DFT results

cubic HfVF₆ (Fm3̄m), Nb substituting for vanadium, 1 out of 4
functional: LDA
remark: doubtful: a missing or small moment may come from starting with too little spin, or none
total spin magnetic moment of the cell: 6 μB

LiNbO3-type ZnTiO₃ (R3c), W substituting for Zn, 1 out of 8
functional: N12
total spin magnetic moment of the cell: 1.998 μB
largest single-site spin moment (m_max): 0.962 μB

trigonal Cs₃H₂F (P3̄m1), neutral Cs monovacancy (next to 6 H), cell size N_atoms = 24
functional: revTPSS
total spin magnetic moment of the cell: 0.998 μB
largest single-site spin moment (m_max): 0.060 μB

trigonal ordered Ga₀.₅Al₀.₅Te₀.₃₇₅Se₀.₆₂₅ (P3m1), As substituting for Te (site 1 of 3), 1 out of 9
functional: rVV10
remark: doubtful
total spin magnetic moment of the cell: 0.332 μB
largest single-site spin moment (m_max): 0.040 μB

monoclinic ordered Mg₀.₂₅Cd₀.₇₅Te (Pm), neutral Cd monovacancy (site 1 of 3), cell size N_atoms = 32
functional: r2SCAN+rVV10
remark: doubtful: the moment doesn't fit the electron count, so bands are partly filled on this k-mesh
total spin magnetic moment of the cell: 1.25 μB
largest single-site spin moment (m_max): 0.173 μB

rhombohedral NiO (R3̄m), Rh substituting for Ni, 1 out of 14
functional: PBEsol
total spin magnetic moment of the cell: 1 μB
largest single-site spin moment (m_max): 1.311 μB

trigonal TlMnAsI₆ (P312), neutral I monovacancy, cell size N_atoms = 27
functional: PBEsol
total spin magnetic moment of the cell: 14 μB
largest single-site spin moment (m_max): 4.423 μB

tetragonal Li₆CoO₄ (P4₂/nmc), Zn substituting for Li (site 2 of 2), 1 out of 24
functional: Hartree-Fock
total spin magnetic moment of the cell: 11 μB
largest single-site spin moment (m_max): 2.777 μB

cinnabar (HgS) (P3221), Bi substituting for S, 1 in 12
functional: LDA
remark: doubtful
total spin magnetic moment of the cell: 0.000 μB
largest single-site spin moment (m_max): 0.000 μB

GdCu4In (F-43m), neutral Gd vacancy, 24-atom cell
functional: PBEsol
remark: doubtful
total spin magnetic moment of the cell: 21.48 μB
largest single-site spin moment (m_max): 6.812 μB

monoclinic Cs₄Ti₃S₁₄ (C2/c), Nb substituting for Ti (8-fold site), 1 out of 6
functional: TASK
total spin magnetic moment of the cell: 1 μB
largest single-site spin moment (m_max): 0.701 μB

PbBrI (R-3m), Te substituting for I, 1 in 8
functional: LDA
remark: doubtful: the moment doesn't fit the electron count, so bands are partly filled on this k-mesh
total spin magnetic moment of the cell: 0.788 μB
largest single-site spin moment (m_max): 0.177 μB

stannite-type Cu₂CdSnS₄, Pt substituting for Cd, 1 out of 4
functional: HSE06
remark: doubtful
total spin magnetic moment of the cell: 2 μB

monoclinic Ba₅CrN₅ (C2/m), La substituting for Ba (site 2 of 4), 1 out of 20
functional: r2SCAN+rVV10
total spin magnetic moment of the cell: 1 μB
largest single-site spin moment (m_max): 0.042 μB

Pb3O4 (P42/mbc), P substituting for O (site 1 of 2), 1 in 16
functional: PBEsol
total spin magnetic moment of the cell: 0.999 μB
largest single-site spin moment (m_max): 0.345 μB

CdZnO2 (R3m), neutral Zn vacancy (site 2 of 2), 32-atom cell
functional: r²SCAN
total spin magnetic moment of the cell: 2 μB
largest single-site spin moment (m_max): 0.458 μB

hexagonal Ni₂Mo₃O₈ (P6₃mc), Al substituting for Ni (4-fold site), 1 out of 4
functional: AM05
total spin magnetic moment of the cell: 5 μB
largest single-site spin moment (m_max): 1.443 μB

orthorhombic CrF₅ (Pbcm), Ta substituting for Cr, 1 out of 4
functional: r2SCAN+rVV10
total spin magnetic moment of the cell: 3 μB
largest single-site spin moment (m_max): 0.879 μB

chalcopyrite AgAlTe₂, Ru substituting for Ag, x_Ru = 10%
functional: MS1
total spin magnetic moment of the cell: 3 μB
largest single-site spin moment (m_max): 2.010 μB

trigonal Ca₂Al₂Se₅ (P3̄m1), neutral Ca monovacancy, cell size N_atoms = 36
functional: optB88-vdW
remark: doubtful
total spin magnetic moment of the cell: 0.208 μB
largest single-site spin moment (m_max): 0.116 μB

orthorhombic AlFe₉Si₆ (Amm2), dopants close together
functional: HSE06
remark: doubtful
total spin magnetic moment of the cell: 37.12 μB

Lu2Si2O7 (C2/m), Ta substituting for Lu, 25% Ta
functional: r2SCAN+SOC
total spin magnetic moment of the cell: 1.951 μB
largest single-site spin moment (m_max): 1.373 μB
maximum absolute site-resolved orbital moment m_orb: 0.168 μB

monoclinic Mg₃CdZn₂S₆ (Cm), neutral Mg monovacancy (site 2 of 3), cell size N_atoms = 36
functional: r²SCAN
total spin magnetic moment of the cell: 2 μB
largest single-site spin moment (m_max): 0.293 μB

monoclinic Hg₂PCl₂ (C2/m), Ag substituting for Hg (next to 1 Cl and 1 P), 1 out of 12
functional: LMBJ
total spin magnetic moment of the cell: 1 μB
largest single-site spin moment (m_max): 0.318 μB